Calculated properties

- reaction Ru(Me-amd)2(CO)2* + O* → Ru(Me-amd)2(CO)* + CO2* on Ru(0001), Me-amd: N,N'-dimethylacetamidinate: rev-vdW-DF2 (remark: this method missed its lab check; only an estimate, as no saddle converged) activation energy E_a (reference: reactants adsorbed separately) 1.18 eV
- Langmuir-Hinshelwood step O* + C5H5* → OH* + cyclo[CCHCHCHCH]* on the (321) facet of Mo: optB88-vdW//rev-vdW-DF2 (remark: the same calculation in rev-vdW-DF2 missed its lab check) activation energy E_a (reference: reactants adsorbed separately) 1.21 eV